First-principles data

When the (010) surface of SnGeSeTe (Cc) (8.4 Å film) is calculated with hybrid DFT (HSE06), the calculated bandgap energy is 0.95 eV.
When a sheet of Na2HfI6 (R-3) (1 layer) is calculated with evGW0@r2SCAN, the calculated bandgap energy is 5.61 eV.
We ran optPBE-vdW on the (100) surface of ZrCuGeAs (P4/nmm) (7.4 Å thick film) (remark: doubtful: it includes the strain energy of another functional's geometry) and found that its surface energy is 1.50 J/m2.
We ran r2SCAN+rVV10 on a sheet of HfSnS2Te2 (P2/m) (1 layer) (remark: doubtful: it includes the strain energy of another functional's geometry) and found that its formation energy is -0.72 eV atom⁻¹.
We ran DFT (PBEsol) on Fe on the Co site in U-Co-Al compound U$_2$Co$_2$Al (P4/mbm) (1 out of 12) and found that its energy of substitution is -0.05 eV.
We ran HSE12s on a neutral La-site vacancy in La$_2$Pd$_3$RuGe$_4$ (lanthanum palladium ruthenium germanide) (P$\bar{4}$m2) (30-site supercell) and found that its DOS within ~0.4 eV of E$_F$ is 0.366 states/eV per atom.
When Si on the Ga site (site 1 of 7) in Ga$_7$P$_2$Sb$_5$ (Cm) (1 out of 21) is calculated with hybrid DFT (HSE06), the calculated energy of the lowest unoccupied state relative to the highest occupied state is 0.000 eV.
We ran r2SCAN+rVV10 on Ni substituting for Ga in Ti2GaN (P63/mmc) (1 in 8) and found that its energy of substitution is 1.16 eV.
When V substituting for Cu in T′-La2CuO4 (I4/mmm) (1 in 5) is calculated with DFT (r2SCAN), the energy of substitution is -3.54 eV.
We ran hybrid DFT (HSE06) on Sc4IrAl3 (Pmmm) and found that its DOS within ~0.4 eV of E$_F$ is 0.264 states/eV per atom.
When the (11$\bar{2}$0) surface of CdZn$_4$S$_2$Te$_3$ (R3m) (4.2 Å thick film) is calculated with DFT (LDA), the conduction band minimum below the vacuum level is 3.60 eV.
When Mg2HfZrRh2Ga2 (P-4m2) is calculated with DFT (PBEsol), the n at 193 nm is 1.308 and the k (193 nm) is 2.021.